Simulation summary

When hexagonal Os (P6_3/mmc, #194) is calculated with PBEsol + non-self-consistent spin-orbit coupling on rescaled r²SCAN geometries (remark: not checked against measurements), the bulk ballistic conductance per area at 300 K (along [1-100]) is 1.09 ×10¹⁵ S/m². We ran DFT-HSE06 on substitutional P on an In site near the HfO2/InP(001) interface with In-terminated InP (3.6 Å into the InP from interface 1, the upper cation-terminated (001) face of InP against HfO2, at a site bonded to 4 P) (remark: one site in one model; a metastable level; includes a wider rearrangement of the stack; its depth differs with its charge; this method missed its lab check; includes rebonding) and found that its vertical level above valence band of InP (charge +1 to 0) is 1.43 eV, its relaxation energy after the vertical transition (charge +1 to 0) is 0.37 eV, its vertical level above valence band of InP (charge 0 to +1) is 0.34 eV, its relaxation energy after the vertical transition (charge 0 to +1) is 0.72 eV and its mass-weighted displacement ΔQ between the charge states (+1/0) is 23.8 amu^½ Å. When interstitial Nb in diamond cubic Si (Fd-3m) (charge +1, spin 1, about C3v symmetry, nucleus: Si with 4 Si at 2.34 to 2.46 Å and 1 Nb at 2.81 Å, 2.81 Å from the atom with the most spin, mean of 3 alike) is calculated with DFT-HSE06 (remark: sensitive to the k-mesh; the isotropic part lacks core polarization), the principal ²⁹Si hyperfine value (smallest in size) is -3.18 MHz, the principal ²⁹Si hyperfine value (middle in size) is 3.40 MHz and the principal ²⁹Si hyperfine value (largest in size) is 4.33 MHz. We ran r²SCAN+rVV10 on polar Pca2₁ Hf0.5Zr0.5O2 containing Y on 6.25% of cation sites together with compensating O-site vacancies on 1.56% of O sites (clamped to the polar phase's (111) plane at +3% biaxial strain, in its own lowest orientation, one quasi-random Hf15Zr15Y2O63 cell) and found that its effective coordination number of Y is 6.4, its mean bond length of Y is 2.282 Å, its effective coordination number of Hf is 6.5, its mean bond length of Hf is 2.141 Å, its effective coordination number of Zr is 6.3 and its mean bond length of Zr is 2.146 Å. When the reaction Ru(acac)2(CO)2* → Ru(acac)(CO)2* + acac* on Ru(0001) precovered with 1.3 acac per nm² (1.59 nm² cell, acac: acetylacetonate) is calculated with harmonic transition-state theory on rev-vdW-DF2 (remark: this method missed its lab check on clean surfaces' barriers; the barrier may be too high, as the path starts above the reactants' lowest state; the saddle is mainly another motion than the bond's breaking; may be too fast, as any rise to the separated fragments isn't counted), the log10 of the forward rate constant in s⁻¹ (200 °C) is 1.8, the log10 of the forward rate constant in s⁻¹ (300 °C) is 3.9 and the log10 of the forward rate constant in s⁻¹ (400 °C) is 5.4. We ran DFT-PBEsol on the band of the scissor of NH2 bonded to Si (one mode per cell) at the reacting site after the step N-HfCl3* + NH3 → N-HfCl2(NH2)* + HCl (earlier: HfCl4 binds at N-H and loses Cl as HCl) on β-Si3N4(0001) with NH2 and NH coverages of 6.0 and 6.0 nm⁻² (1.5 nm² cell) (remark: such values missed their lab check in r2SCAN+rVV10; the product may have lower forms) and found that its harmonic wavenumber is 1536 cm-1. When the reaction AsH3(g) → AsH2* + H* (dissociative adsorption) at two atoms of one trimer (bare As and bare As) on bare GaAs(111)B surface in its (2×2) phase (1.66 nm² cell) is calculated with transition-state theory on HSE06-D3(BJ)//r²SCAN+rVV10 (remark: r2SCAN+rVV10 missed its lab check on barriers), the log10 of the rate of crossing the barrier in s⁻¹ (from the gas at 1 Torr, per free site, 400 °C) is -9.5, the log10 of the rate of crossing the barrier in s⁻¹ (from the gas at 1 Torr, per free site, 550 °C) is -7.2, the log10 of the rate of crossing the barrier in s⁻¹ (from the gas at 1 Torr, per free site, 700 °C) is -5.5, the log10 of the rate constant of crossing the barrier in s⁻¹ (from the adsorbed state, 400 °C) is -3.0, the log10 of the rate constant of crossing the barrier in s⁻¹ (from the adsorbed state, 550 °C) is -0.2 and the log10 of the rate constant of crossing the barrier in s⁻¹ (from the adsorbed state, 700 °C) is 1.7. We ran LAK on r²SCAN geometries on an H atom (neighbours Zn at 1.66 Å (which has 4 O), Ga at 1.70 Å (4 O); nearest O at 2.38 and 2.48 Å) at interstitial H (charge -1; as H on metal; nearest metals Zn at 1.7 Å, Ga at 1.7 Å, Zn at 2.8 Å, Zn at 2.9 Å and Ga at 3.1 Å) in amorphous phase of In-Ga-Zn-O with 5:1:3 cation stoichiometry (remark: such values missed their lab check, which had only other elements; a learned potential made the glass; usually not the lowest form at this charge; includes a lasting rearrangement of the glass) and found that its quadrupole coupling C_Q of ²H is 0.074 MHz and its field-gradient asymmetry η is 0.33.